First-principles data

When the gas-phase dissociative ionization e⁻ + ZrCl3(NMe2) → ZrCl2(NMe2)⁺ + Cl + 2 e⁻ is calculated with PBE0-D3(BJ)//ωB97X-D3(BJ) (remark: not checked against measurements), the thermochemical threshold Eth(0 K) is 11.74 eV.
We ran harmonic transition-state theory on RPBE//rev-vdW-DF2 on the reaction MoI4* + Si* → MoI3* + SiI* on Si-terminated hexagonal MoSi2(10-11) (remark: the surface itself rearranges; a lower path, on which other bonds change too, may exist) and found that its log10 of the forward rate constant in s⁻¹ at 200 °C, per site at unit coverages is 3.8, its log10 of the forward rate constant in s⁻¹ at 300 °C, per site at unit coverages is 5.3, its log10 of the forward rate constant in s⁻¹ at 400 °C, per site at unit coverages is 6.5 and its log10 of the reverse reaction rate per site in s⁻¹ at unit coverages and 300 °C is 0.7.
We ran PBE0-D3(BJ)/SMD//B3LYP-D4 on Ti-N bond breaking by aqueous H₃PO₄ etchant on surface-oxidized Ti nitride (surface cluster model Ti(OH)₃-NH₂) (1 M etchant, 3 more waters treated explicitly, bond from the metal to the incoming group forms first) (remark: this method missed its lab check; the change with temperature is unreliable; the metal has fewer neighbors than in many solids, so may react far more easily than its film; the metal may hold too few waters; ωB97M-V's barriers on metals are below measured ones) and found that its log₁₀(k_TST/s⁻¹) per bond (80 °C, [etchant] = 1 M) is 6.7 and its log₁₀(k_TST/s⁻¹) per bond (160 °C, [etchant] = 1 M) is 8.1.
When the gas-phase reaction IrI3 → IrI2 + I is calculated with a collision-limit estimate on r²SCAN-D4//PBE0-D3(BJ) with Lindemann falloff (remark: not checked against measurements; a ground state's spin is unsure; spin-orbit coupling is treated only roughly), the upper-limit log10 k (k in s⁻¹) at 300 °C with 100 Pa of N₂ as bath gas is -4.0.